{"compound": "3R-molybdenum(IV) selenide", "system": "ε_biax = +2% in the (0001) plane", "method": "PET-OMat-S+D3(BJ) (machine-learned potential)", "mean atomic volume [Å3/atom]": 20.2}